First-principles data

With r²SCAN, we obtain for Ga$_3$NiCo$_2$ in P4/mmm an electronic density of states near the Fermi level (within about 0.4 eV) of 0.472 states/eV per atom. With HSE, we obtain for B substituting for C (site 2 of 2) in β-Nb2C in P-31m (1 in 9) an electronic density of states near the Fermi level (within about 0.4 eV) of 0.380 states/eV per atom. Calculations on Ta2WMoS8 in P-6m2 with rev-vdW-DF2 yield an electronic density of states near the Fermi level (within about 0.4 eV) of 0.346 states/eV per atom. Calculations on a neutral Al vacancy (V$_{Al}$) (site 1 of 2) in Al$_4$NiRh$_2$Ru in Amm2 (32-atom supercell) with HSE yield an electronic density of states near the Fermi level (within about 0.4 eV) of 0.144 states/eV per atom. With GGA-PBEsol, we obtain for Ta replacing Nb (Ta$_{Nb}$) in InNb$_2$ in I4/mmm (sublattice concentration 1/18) an electronic density of states near the Fermi level (within about 0.4 eV) of 0.884 states/eV per atom. With GGA-PBEsol, we obtain for VHfO$_4$ in P2/c an electronic density of states near the Fermi level (within about 0.4 eV) of 0.324 states/eV per atom, a spin polarization near the Fermi level of 96.50 % and a maximum site-projected spin moment of 0.799 μ_B. With r²SCAN, we obtain for Ga$_2$Ir$_3$La$_3$ in P2$_1$/m an electronic density of states near the Fermi level (within about 0.4 eV) of 0.611 states/eV per atom. Calculations on neutral antisite Pd on the Y sublattice (Pd$_{Y}$) (8-fold site) in PdIr$_2$Y$_3$ in Cmmm (24-atom supercell) with optB88-vdW yield an electronic density of states near the Fermi level (within about 0.4 eV) of 0.476 states/eV per atom. Calculations on In3GaNAs3 in P1 with r²SCAN yield an electronic density of states near the Fermi level (within about 0.4 eV) of 0.083 states/eV per atom. With r²SCAN, we obtain for a neutral Co-on-Pd antisite in Co3PdNi2 in P-6m2 (54-atom cell) an electronic density of states near the Fermi level (within about 0.4 eV) of 0.948 states/eV per atom, a spin polarization near the Fermi level of -70.54 %, a total spin moment m$_s$ of the cell of 70.38 μ_B and a maximum site-projected spin moment of 2.098 μ_B. Calculations on Si replacing Ga (Si$_{Ga}$) in Ga$_2$Mg$_5$Ca in Immm (sublattice concentration 1/6) with HSE yield an electronic density of states near the Fermi level (within about 0.4 eV) of 0.306 states/eV per atom. Calculations on a neutral As vacancy (V$_{As}$) in CuHf$_6$As$_2$ in P31m (27-atom supercell) with HLE17 yield an electronic density of states near the Fermi level (within about 0.4 eV) of 0.947 states/eV per atom. With r2SCAN+SOC, we obtain for BaAg2Al in P63/mmc an electronic density of states near the Fermi level (within about 0.4 eV) of 0.514 states/eV per atom. Calculations on Ag$_5$Pd$_3$ in Cmmm with WC yield an electronic density of states near the Fermi level (within about 0.4 eV) of 0.445 states/eV per atom. Calculations on a neutral Sn vacancy (V$_{Sn}$) (site 1 of 2) in HgSn$_3$Pb$_2$Te$_6$ in P$\bar{1}$ (36-atom supercell) with LDA yield an electronic density of states near the Fermi level (within about 0.4 eV) of 0.340 states/eV per atom. Calculations on Au substituting for Ir in Mg4IrZn in I4/m (1 in 10) with HSE yield an electronic density of states near the Fermi level (within about 0.4 eV) of 0.357 states/eV per atom. With HSE, we obtain for Sn replacing Cr (Sn$_{Cr}$) in AlB2-type CrB$_2$ (12.5% Sn substitution) an electronic density of states near the Fermi level (within about 0.4 eV) of 0.190 states/eV per atom, a spin polarization near the Fermi level of 30.97 %, a total spin moment m$_s$ of the cell of 16.7 μ_B and a maximum site-projected spin moment of 2.649 μ_B. Calculations on As replacing P (As$_{P}$) in Ni$_4$Nb$_5$P$_4$ in P$\bar{1}$ (sublattice concentration 1/8) with r²SCAN yield an electronic density of states near the Fermi level (within about 0.4 eV) of 0.466 states/eV per atom. Calculations on Sn substituting for Sb in Sc2SbSe in P-6m2 (1 in 12) with TASK yield an electronic density of states near the Fermi level (within about 0.4 eV) of 0.411 states/eV per atom. With vdW-DF3-opt1, we obtain for AlNb$_4$C$_2$As in P$\bar{6}$m2 an electronic density of states near the Fermi level (within about 0.4 eV) of 0.383 states/eV per atom. Calculations on Pb substituting for Ta (site 2 of 2) in 6R-TaS2 in R3m (1 in 8) with OFR2 yield an electronic density of states near the Fermi level (within about 0.4 eV) of 0.431 states/eV per atom. Calculations on Si replacing S (Si$_{S}$) in 1T-NbS$_2$ in P$\bar{3}$m1 (sublattice concentration 1/18) with rVV10 yield an electronic density of states near the Fermi level (within about 0.4 eV) of 0.532 states/eV per atom. With r2SCAN+D3(BJ), we obtain for S substituting for Te in Hf3Te2 in I4/mmm (25% S) an electronic density of states near the Fermi level (within about 0.4 eV) of 0.421 states/eV per atom. Calculations on a neutral Si vacancy in Nb2PtSi2 in P4/mbm (30-atom cell) with r²SCAN yield an electronic density of states near the Fermi level (within about 0.4 eV) of 0.528 states/eV per atom.